Formula; Symmetry; System; Functional; Remark; Result
alpha-Al2O3; -; gallium-lanthanum pair (Ga_Al–La_Al), spin-1/2 center with charge -1 and roughly C1 symmetry; hybrid DFT (HSE06); this charge is never the stable one; "net spin on all the Al atoms 0.03 electrons; net spin on all the Ga atoms 0.45 electrons; net spin on all the La atoms 0.00 electrons; net spin on all the O atoms 0.53 electrons"
HfZrO4; Pc; Al on Zr's site next to F on O's site, polar orthorhombic phase, Hf and Zr in alternate (001) planes, charge -1, spin 1/2, on the O site with 1 Hf and 2 Zr at a mean 2.11 Å, about C1 symmetry; PBEsol on HSE06 geometries; -; "net spin on all the Al atoms 0.00 electrons; net spin on all the F atoms 0.05 electrons; net spin on all the Hf atoms 0.19 electrons; net spin on all the O atoms 0.29 electrons; net spin on all the Zr atoms 0.48 electrons"
diamond (C); -; aluminum-magnesium pair (Al_C–Mg_C), charge state +1, S = 1, approximately C_3v symmetry; PBEsol on HSE06 geometries; -; "net spin on all the Al atoms 0.00 electrons; net spin on all the C atoms 1.90 electrons; net spin on all the Mg atoms 0.10 electrons"
wurtzite GaN; P6_3mc, no. 186; aluminum-magnesium pair (Al_Ga–Mg_Ga), spin-1/2 center with charge 0 and roughly C1 symmetry; hybrid DFT (HSE06); "may not be the lowest state of this charge; not fully relaxed; the cell is far too small for this state"; "net spin on all the Al atoms 0.00 electrons; net spin on all the Ga atoms -0.08 electrons; net spin on all the Mg atoms 0.00 electrons; net spin on all the N atoms 1.08 electrons"
2H-AlN; -; iron incorporated on the aluminum sublattice, charge state +1, S = 2, approximately C_3v symmetry; DD-PBE0 on HSE06 geometries; -; "net spin on all the Al atoms 0.12 electrons; net spin on all the Fe atoms 3.67 electrons; net spin on all the N atoms 0.21 electrons"
MgO; Fm-3m; Al on Mg's site next to a vacancy of Mg, charge 0, spin 1/2, about Cs symmetry; hybrid DFT (HSE06); "HSE06, which gave the structure, may spread the hole too far; its structure isn't quite that of the measured centre"; "net spin on all the Al atoms 0.00 electrons; net spin on all the Mg atoms -0.02 electrons; net spin on all the O atoms 1.02 electrons"
hexagonal La2O3; -; aluminum-vacancy pair (Al_La–Vac_O), S = 1/2 center of charge +1 and roughly Cs symmetry, on the O site coordinated by 6 La at 2.73 Å on average; r2SCAN on HSE06 geometries; -; "net spin on all the Al atoms 0.01 electrons; net spin on all the La atoms 0.72 electrons; net spin on all the O atoms 0.28 electrons"
rutile GeO2; P4_2/mnm, no. 136; aluminum-nitrogen pair (Al_Ge–N_O), spin-1/2 center with charge +1 and roughly C1 symmetry; PBEsol on HSE06 geometries; this charge is never the stable one; "net spin on all the Al atoms 0.00 electrons; net spin on all the Ge atoms 0.01 electrons; net spin on all the N atoms 0.69 electrons; net spin on all the O atoms 0.30 electrons"
4H-SiC; -; aluminum-boron pair (Al_Si–B_C), 4H, charge state +1, S = 1/2, hexagonal Si and quasi-cubic C sites, approximately Cs symmetry; hybrid DFT (HSE06); "this charge is never the stable one; probably depends on the cell's size"; "net spin on all the Al atoms 0.00 electrons; net spin on all the B atoms 0.17 electrons; net spin on all the C atoms 0.74 electrons; net spin on all the Si atoms 0.09 electrons"
zircon (ZrSiO4); -; aluminum-hydrogen pair (Al_Si–H_i), spin-1/2 center with charge +1 and roughly C1 symmetry; hybrid DFT (HSE06); -; "net spin on all the Al atoms 0.00 electrons; net spin on all the H atoms 0.00 electrons; net spin on all the O atoms 1.03 electrons; net spin on all the Si atoms 0.00 electrons; net spin on all the Zr atoms -0.02 electrons"
sinoite (Si2N2O); -; aluminum-oxygen pair (Al_Si–O_N), spin-1/2 center with charge +1 and roughly C1 symmetry; hybrid DFT (HSE06); -; "net spin on all the Al atoms -0.01 electrons; net spin on all the N atoms 0.94 electrons; net spin on all the O atoms 0.08 electrons; net spin on all the Si atoms -0.01 electrons"